{"compound": "MgPt2Si2", "space_group": "C2/m", "system": "(010) surface, 13.7 Å film", "method": "r²SCAN", "mean nearest-neighbor separation [Å]": 2.452, "distance between the top and bottom atomic planes of the slab [Å]": 12.73, "shortest nearest-neighbor distance [Å]": 2.316}
{"compound": "Tl2SeSO4F2", "space_group": "Pm", "method": "GGA-PBEsol", "formation energy per atom [eV atom⁻¹]": -1.28}